First-principles data

the activated complex in the gas-phase reaction between CH3CH2SH and Si(NH2)4 yielding NH3 and Si(NH2)3(SCH2CH3) (singlet path; second reactant: a molecular model of an amino group; surface modeled: silicon nitride) was studied in ωB97X-D3(BJ), where its length of the forming Si–S bond equals 2.95 Å and its forming-bond Si-S Mayer BO equals 0.36.
the product complex that precedes separation into CH3OH and Si(OSiH3)3(SCH2CH3) in the vapor-phase CH3CH2SH + Si(OCH3)(OSiH3)3 reaction (singlet; second reactant: a molecular model of a methoxy group; surface modeled: silica) was studied in ωB97X-D3(BJ), where its Si–S distance (bond formed in the reaction) equals 2.13 Å and its Si-S Mayer bond order (bond formed by the reaction) equals 1.08.